crystal  symmetry  functional  remark  result
rock salt HgS  -  r2SCAN+rVV10  doubtful  extinction coefficient at 589 nm 0.464
zirconium selenide (ZrSe)  I4₁md  DFT (LDA)  doubtful  extinction coefficient at 589 nm 2.458
HfAl₂Ga intermetallic  F222  DFT-r2SCAN  doubtful  extinction coefficient at 589 nm 1.953
Si₂Sb₂Te₃S₃  P1  rev-vdW-DF2  doubtful  extinction coefficient at 589 nm 1.984
TaSn₃Te₆Se₂  Pm  r2SCAN+rVV10  -  extinction coefficient at 589 nm 1.615; refractive index n (λ = 193 nm) 1.155; extinction coefficient at 193 nm 2.265
Bi2Sb2SeTe5  P2/m  HLE16  doubtful  extinction coefficient at 589 nm 3.726
Na₅AgAs₂S₈  Pm  DFT-r2SCAN  doubtful  extinction coefficient at 589 nm 0.015
Cd3HgS4  Pm-3m  r2SCAN+rVV10  doubtful  extinction coefficient at 589 nm 0.124
strontium tin lead hydride (Sr₂SnPbH₁₂)  R3̄  DFT-r2SCAN  doubtful: two programs disagree under PBEsol  extinction coefficient at 589 nm 0.213; refractive index n (λ = 193 nm) 1.733
zirconium titanium oxide (Zr₂TiO₄)  Fmmm  v2-sregTM  doubtful  extinction coefficient at 589 nm 3.813
Pd3Al  P4/mbm  DFT-r2SCAN  doubtful  extinction coefficient at 589 nm 4.002
Mg₂ZrAgAuGa₂  P2/m  DFT-r2SCAN  doubtful  extinction coefficient at 589 nm 2.394